We ran DD-PBE0 on HSE06 geometries on the N_{O}–Al_{Hf} complex in baddeleyite-type hafnium(IV) oxide (charge +1, spin 1/2, on the O site with 3 Hf at a mean 2.08 Å, about C1 symmetry, nucleus: Hf with 7 O at 2.03 to 2.27 Å, 4.38 Å from the atom with the most spin) (remark: this charge is never the stable one; the isotropic part lacks core polarization) and found that its isotropic ¹⁷⁷Hf hyperfine coupling a is 3.94 MHz and its axial ¹⁷⁷Hf hyperfine coupling b (A∥ = a + 2b) is 0.40 MHz.